Simulation summary

Compound	System	Functional	Remark	Average length of the stretching bonds [Å]
OH-terminated α-cristobalite SiO₂(101) with 4.9 single Si-OH groups per nm²	band of the C-C stretch of CH bonded to two C and Ru (the lower in wavenumber of 2 such; one mode per cell) at the reacting site after the step O-H* + RuCpEt(CO)2 → O-Ru(C5H5)(CO)2* + C2H6, cell area 1.6 nm²	PBEsol	the product may have lower forms	1.430